Relaxed structures from a DFT study of Ge at the coincidence interface of Mo(110) with Ti-terminated TiN(111)

They can include metastable forms and reference structures, such as a clean host or a free molecule. Learned potentials proposed many of the starting structures, and made any amorphous part.

A periodic cell (GeMo83N39Ti52), relaxed in r2SCAN with the first 40 atoms held:
175
Lattice="7.2762 2.5725 0 -1.819 12.8626 0 1.4082 1.3979 23.1221" pbc="T T T"
N 3.259 3.461 18.85
N 6.189 3.461 18.849
N 0.016 13.747 18.849
N 1.681 6.017 18.855
N 4.643 6.024 18.851
N 7.595 6.029 18.851
N 3.031 8.578 18.867
N 5.992 8.583 18.862
N 7.358 11.148 18.868
N 1.496 11.155 18.86
N 4.421 11.15 18.865
N 2.935 13.741 18.851
N 5.852 13.734 18.855
Ti 1.846 2.611 20.042
Ti 4.768 2.605 20.049
Ti 3.209 5.189 20.025
Ti 6.176 5.189 20.032
Ti 1.546 7.737 20.031
Ti 4.521 7.745 20.024
Ti 7.502 7.755 20.022
Ti 2.92 10.304 20.05
Ti 5.861 10.306 20.041
Ti -0.001 10.304 20.053
Ti 1.472 12.885 20.053
Ti 4.369 12.88 20.054
Ti 5.852 15.462 20.052
Mo 3.229 3.897 22.427
Mo 5.931 3.897 22.409
Mo 2.426 6.517 22.389
Mo 5.132 6.501 22.402
Mo 7.82 6.482 22.423
Mo 1.534 9.121 22.399
Mo 4.26 9.118 22.399
Mo 6.982 9.105 22.392
Mo 0.562 11.66 22.371
Mo 3.323 11.675 22.378
Mo 6.073 11.687 22.39
Mo -0.437 14.193 22.389
Mo 2.311 14.204 22.375
Mo 5.072 14.217 22.37
Mo 0.968 1.247 1.495
Mo 0.071 3.826 1.529
Mo 2.79 3.824 1.517
Mo 5.516 3.821 1.51
Mo 1.909 6.398 1.511
Mo 4.629 6.398 1.521
Mo 0.992 8.979 1.472
Mo 3.727 8.975 1.485
Mo 6.459 8.972 1.493
Mo 0.065 11.547 1.472
Mo 2.8 11.55 1.466
Mo 5.533 11.552 1.471
Mo 1.878 14.11 1.489
Mo 4.609 14.115 1.476
Mo 1.906 2.538 3.731
Mo 4.629 2.542 3.722
Mo 0.992 5.114 3.726
Mo 3.724 5.114 3.732
Mo 6.454 5.111 3.732
Mo 0.086 7.688 3.712
Mo 2.809 7.686 3.713
Mo 5.537 7.691 3.726
Mo -0.822 10.262 3.702
Mo 1.908 10.261 3.71
Mo 4.635 10.261 3.706
Mo 0.992 12.835 3.707
Mo 3.722 12.833 3.707
Mo 5.538 15.402 3.722
Mo 1.007 8.981 5.935
Mo 3.734 8.981 5.943
Mo 6.466 8.976 5.945
Mo 0.104 11.554 5.944
Mo 2.826 11.554 5.94
Mo 5.555 11.554 5.932
Mo 4.651 14.127 5.948
Mo 1.014 1.258 5.965
Mo 0.095 3.832 5.962
Mo 2.823 3.831 5.964
Mo 5.553 3.832 5.967
Mo 1.909 6.414 5.964
Mo 4.642 6.405 5.957
Mo 1.933 14.112 5.973
Mo -0.769 10.294 8.14
Mo 4.653 10.255 8.135
Mo 1.931 2.545 8.199
Mo 4.661 2.549 8.191
Mo 1.006 5.112 8.181
Mo 3.734 5.11 8.194
Mo 6.471 5.115 8.197
Mo 0.071 7.707 8.171
Mo 2.818 7.691 8.152
Mo 5.543 7.684 8.171
Mo 1.945 10.267 8.158
Mo 1.038 12.843 8.189
Mo 3.795 12.83 8.191
Mo 5.585 15.425 8.186
Mo 1.068 1.272 10.414
Mo 2.812 3.815 10.409
Mo 5.573 3.833 10.411
Mo 1.876 6.376 10.38
Mo 4.59 6.373 10.388
Mo 7.333 6.373 10.394
Mo 6.437 8.942 10.373
Mo 1.059 8.988 10.38
Mo 3.721 8.977 10.4
Mo 0.201 11.576 10.384
Mo 2.913 11.58 10.371
Ge 5.636 11.625 10.39
Mo 2.005 14.134 10.405
Mo 4.74 14.189 10.371
Ti 1.81 2.599 12.728
Ti 4.704 2.597 12.728
Ti 0.33 5.179 12.732
Ti 3.266 5.18 12.73
Ti 6.183 5.176 12.728
Ti 5.955 10.297 12.726
Ti 1.415 12.882 12.738
Ti 4.322 12.873 12.705
Ti 5.785 15.452 12.727
Ti 1.669 7.742 12.757
Ti 4.647 7.749 12.75
Ti 0.025 10.313 12.761
Ti 2.964 10.289 12.778
N 3.251 1.74 13.933
N 1.766 4.332 13.914
N 4.692 4.324 13.921
N 7.612 4.316 13.926
N 0.192 6.906 13.907
N 3.162 6.904 13.914
N 6.11 6.907 13.91
N 1.546 9.458 13.942
N 4.512 9.468 13.919
N 0.002 12.022 13.937
N 2.93 12.024 13.932
N 5.868 12.029 13.893
N 4.349 14.592 13.924
Ti 3.216 3.466 15.128
Ti 6.143 3.462 15.128
Ti 1.689 6.045 15.13
Ti 4.632 6.043 15.13
Ti 7.563 6.041 15.126
Ti 0.114 8.604 15.128
Ti 3.074 8.608 15.141
Ti 6.02 8.616 15.128
Ti 1.5 11.171 15.14
Ti 4.451 11.177 15.123
Ti -0.028 13.745 15.13
Ti 2.903 13.743 15.123
Ti 5.831 13.733 15.115
N 1.788 2.599 16.384
N 4.715 2.598 16.386
N 3.189 5.172 16.38
N 6.131 5.171 16.382
N 1.617 7.742 16.388
N 4.572 7.743 16.386
N 7.521 7.744 16.381
N 0.055 10.31 16.395
N 3.002 10.313 16.397
N 5.943 10.313 16.39
N 1.472 12.885 16.395
N 4.4 12.882 16.394
N 5.821 15.457 16.389
Ti 1.746 4.311 17.648
Ti 3.119 6.872 17.642
Ti 6.072 6.879 17.642
Ti 1.557 9.436 17.65
Ti 4.498 9.438 17.648
Ti 7.443 9.441 17.642
Ti 5.9 12.013 17.648
Ti 4.691 4.314 17.651
Ti 7.629 4.317 17.655
Ti 0.043 12.021 17.654
Ti 2.971 12.016 17.651
Ti 1.468 14.603 17.655
Ti 4.396 14.598 17.651

A periodic cell (GeMo83N39Ti52), relaxed in r2SCAN with the first 40 atoms held:
175
Lattice="7.2762 2.5725 0 -1.819 12.8626 0 1.4082 1.3979 23.1221" pbc="T T T"
N 3.259 3.461 18.85
N 6.189 3.461 18.849
N 0.016 13.747 18.849
N 1.681 6.017 18.855
N 4.643 6.024 18.851
N 7.595 6.029 18.851
N 3.031 8.578 18.867
N 5.992 8.583 18.862
N 7.358 11.148 18.868
N 1.496 11.155 18.86
N 4.421 11.15 18.865
N 2.935 13.741 18.851
N 5.852 13.734 18.855
Ti 1.846 2.611 20.042
Ti 4.768 2.605 20.049
Ti 3.209 5.189 20.025
Ti 6.176 5.189 20.032
Ti 1.546 7.737 20.031
Ti 4.521 7.745 20.024
Ti 7.502 7.755 20.022
Ti 2.92 10.304 20.05
Ti 5.861 10.306 20.041
Ti -0.001 10.304 20.053
Ti 1.472 12.885 20.053
Ti 4.369 12.88 20.054
Ti 5.852 15.462 20.052
Mo 3.229 3.897 22.427
Mo 5.931 3.897 22.409
Mo 2.426 6.517 22.389
Mo 5.132 6.501 22.402
Mo 7.82 6.482 22.423
Mo 1.534 9.121 22.399
Mo 4.26 9.118 22.399
Mo 6.982 9.105 22.392
Mo 0.562 11.66 22.371
Mo 3.323 11.675 22.378
Mo 6.073 11.687 22.39
Mo -0.437 14.193 22.389
Mo 2.311 14.204 22.375
Mo 5.072 14.217 22.37
Mo 0.94 1.235 1.494
Mo 0.041 3.815 1.528
Mo 2.76 3.812 1.518
Mo 5.485 3.812 1.509
Mo 1.878 6.387 1.514
Mo 4.598 6.388 1.523
Mo 0.966 8.966 1.474
Mo 3.699 8.964 1.485
Mo 6.428 8.962 1.493
Mo 0.037 11.536 1.471
Mo 2.772 11.54 1.466
Mo 5.508 11.541 1.472
Mo 1.851 14.099 1.488
Mo 4.581 14.104 1.473
Mo 1.85 2.524 3.728
Mo 4.576 2.524 3.722
Mo 0.937 5.095 3.725
Mo 3.67 5.098 3.735
Mo 6.4 5.093 3.729
Mo 0.033 7.672 3.721
Mo 2.757 7.671 3.72
Mo 5.487 7.671 3.727
Mo -0.874 10.244 3.699
Mo 1.854 10.244 3.706
Mo 4.583 10.244 3.708
Mo 0.939 12.816 3.707
Mo 3.673 12.813 3.707
Mo 5.486 15.387 3.716
Mo 0.928 8.954 5.939
Mo 3.657 8.952 5.939
Mo 2.745 11.527 5.94
Mo 5.476 11.524 5.94
Mo 4.572 14.098 5.947
Mo 0.934 1.236 5.957
Mo 0.011 3.819 5.977
Mo 2.744 3.81 5.968
Mo 5.48 3.809 5.963
Mo 1.837 6.38 5.954
Mo 4.564 6.378 5.956
Mo 6.388 8.956 5.95
Mo 0.028 11.519 5.954
Mo 1.844 14.098 5.954
Mo 6.385 12.815 8.143
Mo 1.839 2.52 8.199
Mo 4.571 2.524 8.191
Mo 0.908 5.093 8.199
Mo 3.64 5.08 8.19
Mo 6.386 5.088 8.194
Mo 2.705 7.648 8.16
Mo -0.014 7.666 8.16
Mo 5.424 7.673 8.194
Mo 1.856 10.223 8.172
Mo 4.546 10.241 8.15
Mo 0.929 12.822 8.166
Mo 3.668 12.823 8.158
Mo 5.483 15.395 8.181
Mo 0.979 1.262 10.409
Mo 2.725 3.812 10.414
Mo 5.497 3.814 10.411
Mo 4.508 6.328 10.372
Mo 1.759 6.367 10.395
Mo 7.247 6.377 10.403
Mo 0.787 8.934 10.386
Mo 6.295 8.918 10.385
Mo 5.403 11.503 10.397
Mo 0.048 11.56 10.355
Mo 2.72 11.562 10.353
Mo 1.91 14.135 10.394
Mo 4.638 14.132 10.376
Ge 3.52 8.877 10.453
Ti 1.807 2.592 12.726
Ti 4.703 2.587 12.729
Ti 0.365 5.174 12.733
Ti 3.28 5.174 12.725
Ti 6.187 5.167 12.726
Ti 4.704 7.742 12.716
Ti 3.056 10.306 12.744
Ti 1.43 12.87 12.733
Ti 5.788 15.443 12.73
Ti 1.729 7.739 12.76
Ti 0.075 10.294 12.753
Ti 6.067 10.322 12.779
Ti 4.38 12.864 12.751
N 3.26 1.73 13.931
N 1.784 4.322 13.919
N 4.704 4.316 13.923
N 7.618 4.31 13.928
N 0.257 6.897 13.919
N 3.199 6.901 13.911
N 6.131 6.902 13.909
N 1.604 9.464 13.918
N 4.574 9.474 13.895
N 0.021 12.019 13.93
N 2.962 12.016 13.925
N 5.916 12.032 13.933
N 4.366 14.59 13.932
Ti 3.229 3.459 15.126
Ti 6.155 3.452 15.125
Ti 1.714 6.042 15.134
Ti 4.65 6.04 15.124
Ti 7.579 6.036 15.129
Ti 0.164 8.61 15.142
Ti 3.112 8.615 15.128
Ti 6.043 8.612 15.122
Ti 1.531 11.169 15.127
Ti 4.479 11.169 15.132
Ti -0.013 13.741 15.126
Ti 2.919 13.737 15.126
Ti 5.861 13.735 15.13
N 1.796 2.596 16.386
N 4.724 2.594 16.388
N 3.206 5.168 16.381
N 6.141 5.168 16.382
N 1.645 7.741 16.388
N 4.591 7.741 16.38
N 7.538 7.741 16.381
N 0.076 10.312 16.399
N 3.02 10.309 16.393
N 5.969 10.312 16.392
N 1.483 12.882 16.393
N 4.415 12.881 16.396
N 5.831 15.457 16.392
Ti 1.752 4.309 17.65
Ti 3.126 6.874 17.64
Ti 6.078 6.88 17.641
Ti 1.568 9.437 17.646
Ti 4.507 9.437 17.645
Ti 7.452 9.44 17.643
Ti 2.979 12.014 17.65
Ti 4.696 4.313 17.652
Ti 7.634 4.314 17.654
Ti 0.051 12.02 17.653
Ti 5.907 12.013 17.652
Ti 1.471 14.601 17.655
Ti 4.4 14.598 17.654

A periodic cell (GeMo83N39Ti52), relaxed in r2SCAN with the first 40 atoms held:
175
Lattice="7.2762 2.5725 0 -1.819 12.8626 0 1.4082 1.3979 23.1221" pbc="T T T"
N 3.259 3.461 18.85
N 6.189 3.461 18.849
N 0.016 13.747 18.849
N 1.681 6.017 18.855
N 4.643 6.024 18.851
N 7.595 6.029 18.851
N 3.031 8.578 18.867
N 5.992 8.583 18.862
N 7.358 11.148 18.868
N 1.496 11.155 18.86
N 4.421 11.15 18.865
N 2.935 13.741 18.851
N 5.852 13.734 18.855
Ti 1.846 2.611 20.042
Ti 4.768 2.605 20.049
Ti 3.209 5.189 20.025
Ti 6.176 5.189 20.032
Ti 1.546 7.737 20.031
Ti 4.521 7.745 20.024
Ti 7.502 7.755 20.022
Ti 2.92 10.304 20.05
Ti 5.861 10.306 20.041
Ti -0.001 10.304 20.053
Ti 1.472 12.885 20.053
Ti 4.369 12.88 20.054
Ti 5.852 15.462 20.052
Mo 3.229 3.897 22.427
Mo 5.931 3.897 22.409
Mo 2.426 6.517 22.389
Mo 5.132 6.501 22.402
Mo 7.82 6.482 22.423
Mo 1.534 9.121 22.399
Mo 4.26 9.118 22.399
Mo 6.982 9.105 22.392
Mo 0.562 11.66 22.371
Mo 3.323 11.675 22.378
Mo 6.073 11.687 22.39
Mo -0.437 14.193 22.389
Mo 2.311 14.204 22.375
Mo 5.072 14.217 22.37
Mo 0.947 1.243 1.495
Mo 0.052 3.822 1.525
Mo 2.772 3.817 1.523
Mo 5.496 3.821 1.502
Mo 1.89 6.394 1.51
Mo 4.611 6.394 1.524
Mo 0.974 8.976 1.478
Mo 3.709 8.969 1.481
Mo 6.439 8.968 1.496
Mo 0.046 11.541 1.471
Mo 2.782 11.544 1.466
Mo 5.515 11.543 1.465
Mo 1.859 14.105 1.487
Mo 4.591 14.11 1.481
Mo 1.868 2.533 3.726
Mo 4.596 2.533 3.724
Mo 0.958 5.106 3.729
Mo 3.691 5.104 3.732
Mo 6.425 5.097 3.74
Mo 0.051 7.683 3.712
Mo 2.777 7.682 3.719
Mo 5.506 7.681 3.722
Mo -0.858 10.255 3.706
Mo 1.875 10.253 3.7
Mo 4.595 10.262 3.717
Mo 0.956 12.826 3.699
Mo 3.689 12.827 3.7
Mo 5.499 15.396 3.714
Mo 0.952 8.966 5.934
Mo 3.692 8.963 5.937
Mo 0.04 11.532 5.917
Mo 5.502 11.54 5.929
Mo 1.876 14.123 5.926
Mo 4.597 14.113 5.938
Mo 0.973 1.239 5.98
Mo 0.037 3.821 5.959
Mo 2.777 3.824 5.962
Mo 5.501 3.821 5.96
Mo 1.864 6.392 5.956
Mo 4.591 6.394 5.961
Mo 6.415 8.964 5.951
Mo 2.76 11.551 5.954
Mo 1.879 10.234 8.13
Mo -0.845 10.274 8.146
Mo 4.59 10.263 8.139
Mo 3.728 12.828 8.148
Mo 4.584 2.516 8.19
Mo 1.85 2.56 8.187
Mo 0.938 5.102 8.188
Mo 3.679 5.096 8.194
Mo 6.399 5.091 8.201
Mo 0.02 7.686 8.152
Mo 2.748 7.68 8.163
Mo 5.48 7.678 8.18
Ge 0.974 12.847 8.179
Mo 5.483 15.405 8.179
Mo 2.757 11.584 10.314
Mo 1.027 1.251 10.386
Mo 2.757 3.812 10.41
Mo 5.523 3.827 10.418
Mo 1.789 6.351 10.38
Mo 4.526 6.358 10.388
Mo 7.272 6.37 10.405
Mo 3.607 8.941 10.389
Mo 6.335 8.931 10.383
Mo 0.88 8.959 10.394
Mo 5.455 11.538 10.394
Mo 0.071 11.551 10.368
Mo 4.67 14.145 10.382
Mo 1.953 14.15 10.409
Ti 1.808 2.597 12.725
Ti 4.709 2.595 12.731
Ti 0.353 5.174 12.733
Ti 3.28 5.176 12.728
Ti 6.192 5.169 12.721
Ti 4.686 7.747 12.74
Ti 3.042 10.303 12.733
Ti 1.424 12.882 12.731
Ti 4.369 12.865 12.744
Ti 5.787 15.449 12.725
Ti 1.721 7.745 12.752
Ti 0.056 10.289 12.761
Ti 6.023 10.306 12.763
N 3.26 1.737 13.927
N 1.782 4.325 13.918
N 4.7 4.323 13.924
N 7.619 4.312 13.926
N 0.24 6.901 13.914
N 3.19 6.905 13.91
N 6.128 6.903 13.913
N 1.591 9.465 13.921
N 4.549 9.47 13.914
N 0.015 12.02 13.925
N 2.951 12.024 13.92
N 5.901 12.028 13.931
N 4.364 14.592 13.929
Ti 3.226 3.461 15.129
Ti 6.155 3.457 15.125
Ti 1.708 6.043 15.131
Ti 4.645 6.042 15.129
Ti 7.575 6.038 15.127
Ti 0.145 8.607 15.139
Ti 3.096 8.615 15.131
Ti 6.044 8.616 15.136
Ti 1.523 11.169 15.128
Ti 4.469 11.173 15.134
Ti -0.014 13.74 15.124
Ti 2.917 13.74 15.124
Ti 5.854 13.741 15.13
N 1.795 2.598 16.385
N 4.723 2.596 16.388
N 3.202 5.169 16.382
N 6.139 5.17 16.382
N 1.636 7.741 16.389
N 4.585 7.742 16.385
N 7.535 7.741 16.383
N 0.072 10.312 16.397
N 3.013 10.312 16.395
N 5.96 10.313 16.394
N 1.48 12.884 16.392
N 4.41 12.883 16.395
N 5.829 15.458 16.391
Ti 1.749 4.312 17.648
Ti 3.124 6.874 17.641
Ti 6.076 6.879 17.643
Ti 1.565 9.438 17.648
Ti 4.504 9.437 17.645
Ti 7.45 9.441 17.644
Ti 2.975 12.016 17.65
Ti 5.906 12.012 17.649
Ti 4.695 4.313 17.651
Ti 7.634 4.313 17.653
Ti 0.049 12.02 17.652
Ti 1.471 14.602 17.655
Ti 4.399 14.597 17.654

A slab (GeMo83N39Ti52, net moment 8.1 μB), relaxed in r2SCAN with the first 40 atoms held:
175
Lattice="7.2762 2.5725 0 -1.819 12.8626 0 0 0 33.65" pbc="T T F"
N 1.835 0.884 12.577
N 0.319 3.456 12.578
N 3.259 3.461 12.578
N 6.189 3.461 12.577
N 1.681 6.017 12.583
N 4.643 6.024 12.578
N 0.082 8.575 12.595
N 3.031 8.578 12.595
N 5.992 8.583 12.59
N -1.424 11.161 12.583
N 1.496 11.155 12.588
N 4.421 11.15 12.592
N 2.935 13.741 12.579
Ti 1.846 2.611 13.77
Ti 4.768 2.605 13.777
Ti 0.226 5.182 13.75
Ti 3.209 5.189 13.752
Ti 6.176 5.189 13.76
Ti 1.546 7.737 13.759
Ti 4.521 7.745 13.751
Ti -0.001 10.304 13.781
Ti 2.92 10.304 13.777
Ti 5.861 10.306 13.769
Ti -1.424 12.889 13.78
Ti 1.472 12.885 13.781
Ti 4.369 12.88 13.781
Mo 1.382 1.33 16.116
Mo 5.931 3.897 16.137
Mo -0.294 6.532 16.12
Mo 2.426 6.517 16.117
Mo 5.132 6.501 16.129
Mo -1.203 9.114 16.118
Mo 1.534 9.121 16.127
Mo 4.26 9.118 16.127
Mo 0.562 11.66 16.099
Mo 3.323 11.675 16.106
Mo 2.311 14.204 16.103
Mo 5.072 14.217 16.098
Mo 0.544 3.909 16.151
Mo 3.229 3.897 16.155
Ti 1.795 2.604 6.5
Ti 4.732 2.603 6.501
Ti 0.252 5.179 6.499
Ti 3.193 5.178 6.499
Ti 6.132 5.177 6.5
Ti 1.647 7.751 6.5
Ti 4.588 7.751 6.499
Ti 0.105 10.322 6.502
Ti 3.043 10.323 6.502
Ti 5.982 10.323 6.501
Ti -1.427 12.893 6.501
Ti 1.509 12.893 6.502
Ti 4.445 12.894 6.502
N 0.342 1.745 7.635
N 3.278 1.745 7.637
N 1.742 4.319 7.634
N 4.68 4.319 7.634
N 0.195 6.888 7.636
N 3.137 6.89 7.635
N 6.078 6.891 7.634
N 1.591 9.459 7.639
N 4.531 9.46 7.637
N 0.055 12.033 7.64
N 2.991 12.032 7.64
N 5.929 12.031 7.64
N 4.395 14.606 7.638
Ti 1.824 0.884 8.855
Ti 0.289 3.459 8.851
Ti 3.228 3.459 8.852
Ti 6.165 3.458 8.854
Ti 1.683 6.029 8.852
Ti 4.625 6.031 8.851
Ti 0.136 8.598 8.857
Ti 3.076 8.599 8.856
Ti 6.017 8.601 8.854
Ti -1.401 11.171 8.857
Ti 1.536 11.17 8.857
Ti 4.473 11.169 8.858
Ti 2.94 13.745 8.856
N 1.789 2.6 10.114
N 4.723 2.6 10.116
N 0.241 5.168 10.114
N 3.186 5.169 10.113
N 6.127 5.171 10.113
N 1.625 7.738 10.118
N 4.571 7.739 10.115
N 0.079 10.311 10.122
N 3.017 10.31 10.122
N 5.958 10.31 10.121
N -1.441 12.889 10.118
N 1.49 12.887 10.119
N 4.422 12.885 10.121
Ti 0.354 1.742 11.386
Ti 3.289 1.742 11.386
Ti 1.744 4.31 11.38
Ti 4.69 4.313 11.383
Ti 0.168 6.869 11.377
Ti 3.118 6.873 11.375
Ti 6.07 6.878 11.377
Ti 1.562 9.44 11.38
Ti 4.5 9.439 11.379
Ti 0.05 12.024 11.384
Ti 2.976 12.02 11.382
Ti 5.905 12.016 11.382
Ti 4.4 14.601 11.384
Mo 2.363 2.638 18.338
Mo 5.091 2.642 18.335
Mo 0.579 7.795 18.339
Mo -0.348 10.372 18.322
Mo 2.389 10.373 18.323
Mo 5.123 10.37 18.333
Mo -1.272 12.934 18.321
Mo 1.46 12.937 18.32
Mo 4.193 12.945 18.313
Mo -0.367 2.644 18.354
Mo 1.463 5.222 18.373
Mo 4.183 5.219 18.363
Mo 3.303 7.795 18.359
Mo 6.02 7.797 18.365
Mo -1.257 9.088 20.549
Mo 1.461 1.357 20.562
Mo 0.557 3.924 20.564
Mo 3.283 3.931 20.574
Mo 6.01 3.926 20.564
Mo -0.354 6.511 20.575
Mo 2.376 6.508 20.573
Mo 5.107 6.504 20.573
Mo 1.468 9.085 20.561
Mo 4.194 9.085 20.566
Mo 0.559 11.654 20.551
Mo 3.292 11.651 20.557
Mo 2.372 14.221 20.557
Mo 5.103 14.223 20.555
Mo 2.379 2.649 22.801
Mo 5.106 2.646 22.797
Mo -0.352 2.655 22.81
Mo 1.471 5.224 22.802
Mo 4.201 5.218 22.797
Mo 0.55 7.796 22.79
Mo 3.285 7.794 22.785
Mo 6.021 7.793 22.793
Mo -0.354 10.358 22.799
Mo 2.37 10.368 22.787
Mo 5.1 10.363 22.796
Mo -1.262 12.936 22.791
Mo 1.466 12.936 22.794
Mo 4.192 12.935 22.793
Mo 1.471 1.361 25.036
Mo 0.567 3.944 25.041
Mo 3.296 3.934 25.042
Mo 6.024 3.932 25.035
Mo -0.354 6.507 25.037
Mo 2.368 6.497 25.006
Mo 5.085 6.527 25.047
Mo -1.273 9.069 25.035
Mo 1.483 9.059 25.042
Mo 4.199 9.09 25.004
Mo 0.548 11.65 25.03
Mo 3.275 11.65 25.037
Mo 2.376 14.222 25.042
Mo 5.102 14.221 25.033
Mo 4.247 5.234 27.137
Mo 0.527 7.815 27.14
Mo 6.042 7.771 27.142
Mo 2.322 10.352 27.135
Mo 5.113 2.639 27.167
Mo -0.317 2.662 27.157
Mo 2.385 2.672 27.16
Mo 1.49 5.27 27.171
Mo 5.078 10.317 27.17
Mo -0.387 10.35 27.156
Mo -1.261 12.936 27.164
Mo 1.461 12.943 27.167
Mo 4.187 12.91 27.159
Ge 3.284 7.793 27.362

A slab (GeMo84N39Ti52, net moment 6.2 μB), relaxed in r2SCAN with the first 40 atoms held:
176
Lattice="7.2762 2.5725 0 -1.819 12.8626 0 0 0 33.65" pbc="T T F"
N 1.835 0.884 12.577
N 0.319 3.456 12.578
N 3.259 3.461 12.578
N 6.189 3.461 12.577
N 1.681 6.017 12.583
N 4.643 6.024 12.578
N 0.082 8.575 12.595
N 3.031 8.578 12.595
N 5.992 8.583 12.59
N -1.424 11.161 12.583
N 1.496 11.155 12.588
N 4.421 11.15 12.592
N 2.935 13.741 12.579
Ti 1.846 2.611 13.77
Ti 4.768 2.605 13.777
Ti 0.226 5.182 13.75
Ti 3.209 5.189 13.752
Ti 6.176 5.189 13.76
Ti 1.546 7.737 13.759
Ti 4.521 7.745 13.751
Ti -0.001 10.304 13.781
Ti 2.92 10.304 13.777
Ti 5.861 10.306 13.769
Ti -1.424 12.889 13.78
Ti 1.472 12.885 13.781
Ti 4.369 12.88 13.781
Mo 1.382 1.33 16.116
Mo 5.931 3.897 16.137
Mo -0.294 6.532 16.12
Mo 2.426 6.517 16.117
Mo 5.132 6.501 16.129
Mo -1.203 9.114 16.118
Mo 1.534 9.121 16.127
Mo 4.26 9.118 16.127
Mo 0.562 11.66 16.099
Mo 3.323 11.675 16.106
Mo 2.311 14.204 16.103
Mo 5.072 14.217 16.098
Mo 0.544 3.909 16.151
Mo 3.229 3.897 16.155
Ge 1.598 11.195 4.545
Ti 1.798 2.602 6.504
Ti 4.731 2.605 6.5
Ti 0.26 5.179 6.497
Ti 3.187 5.185 6.502
Ti 6.133 5.173 6.494
Ti 1.648 7.77 6.49
Ti 4.588 7.752 6.503
Ti 0.107 10.33 6.481
Ti 3.034 10.33 6.496
Ti 5.977 10.324 6.507
Ti -1.409 12.877 6.491
Ti 1.509 12.886 6.492
Ti 4.425 12.875 6.491
N 0.343 1.738 7.629
N 3.279 1.761 7.639
N 1.743 4.318 7.636
N 4.68 4.319 7.632
N 0.199 6.891 7.63
N 3.133 6.893 7.633
N 6.08 6.89 7.63
N 4.544 9.45 7.643
N 1.587 9.459 7.644
N 0.053 12.032 7.646
N 5.912 12.027 7.636
N 4.398 14.602 7.627
N 2.99 12.033 7.655
Ti 0.289 3.457 8.85
Ti 6.168 3.459 8.848
Ti 1.827 0.891 8.86
Ti 3.23 3.461 8.853
Ti 1.684 6.034 8.851
Ti 4.628 6.032 8.851
Ti 0.13 8.597 8.857
Ti 3.082 8.596 8.861
Ti 6.02 8.597 8.854
Ti -1.407 11.163 8.855
Ti 1.531 11.168 8.855
Ti 4.477 11.162 8.863
Ti 2.935 13.754 8.858
N 1.789 2.601 10.114
N 4.724 2.601 10.116
N 0.243 5.167 10.113
N 3.187 5.171 10.113
N 6.128 5.17 10.111
N 1.624 7.741 10.116
N 4.573 7.738 10.116
N 0.076 10.31 10.123
N 3.016 10.308 10.125
N 5.958 10.309 10.123
N -1.439 12.887 10.113
N 1.49 12.89 10.121
N 4.419 12.884 10.119
Ti 0.354 1.741 11.385
Ti 3.289 1.743 11.389
Ti 1.744 4.31 11.379
Ti 4.691 4.313 11.383
Ti 0.169 6.869 11.376
Ti 3.117 6.873 11.374
Ti 6.071 6.877 11.376
Ti 1.562 9.44 11.379
Ti 4.5 9.438 11.381
Ti 0.051 12.024 11.381
Ti 2.976 12.02 11.379
Ti 5.905 12.017 11.383
Ti 4.401 14.6 11.383
Mo 2.362 2.641 18.341
Mo 5.093 2.641 18.331
Mo 0.579 7.797 18.343
Mo -0.346 10.374 18.319
Mo 2.39 10.374 18.323
Mo 5.124 10.371 18.331
Mo -1.272 12.935 18.322
Mo 1.461 12.94 18.317
Mo 4.195 12.944 18.316
Mo -0.367 2.645 18.351
Mo 1.465 5.224 18.371
Mo 4.184 5.221 18.363
Mo 3.304 7.796 18.357
Mo 6.023 7.797 18.369
Mo 1.463 1.359 20.56
Mo 0.561 3.932 20.572
Mo 3.287 3.93 20.569
Mo 6.012 3.93 20.565
Mo -0.352 6.513 20.569
Mo 2.378 6.511 20.572
Mo 5.108 6.507 20.573
Mo -1.256 9.084 20.556
Mo 1.471 9.085 20.561
Mo 4.197 9.086 20.565
Mo 0.561 11.653 20.552
Mo 3.291 11.654 20.553
Mo 2.373 14.223 20.556
Mo 5.105 14.224 20.553
Mo -0.35 2.649 22.802
Mo 2.379 2.649 22.799
Mo 5.108 2.648 22.796
Mo 1.469 5.223 22.801
Mo 4.198 5.223 22.802
Mo 0.559 7.796 22.798
Mo 3.288 7.796 22.799
Mo 6.017 7.796 22.8
Mo -0.351 10.367 22.791
Mo 2.378 10.368 22.793
Mo 5.107 10.369 22.796
Mo -1.259 12.938 22.794
Mo 1.469 12.938 22.792
Mo 4.197 12.939 22.791
Mo 1.47 1.361 25.036
Mo 0.561 3.934 25.041
Mo 3.29 3.934 25.039
Mo 6.018 3.934 25.037
Mo -0.352 6.51 25.04
Mo 2.378 6.509 25.041
Mo 5.107 6.508 25.041
Mo -1.261 9.083 25.035
Mo 1.467 9.084 25.037
Mo 4.195 9.083 25.038
Mo 0.559 11.654 25.032
Mo 3.287 11.655 25.033
Mo 2.379 14.225 25.034
Mo 5.108 14.226 25.033
Mo -0.346 2.65 27.163
Mo 2.382 2.649 27.163
Mo 5.11 2.649 27.162
Mo 1.471 5.223 27.163
Mo 4.2 5.223 27.163
Mo 0.556 7.796 27.162
Mo 3.286 7.796 27.163
Mo 6.016 7.796 27.163
Mo -0.353 10.368 27.161
Mo 2.375 10.368 27.161
Mo 5.103 10.369 27.162
Mo -1.257 12.939 27.161
Mo 1.469 12.939 27.161
Mo 4.196 12.939 27.161
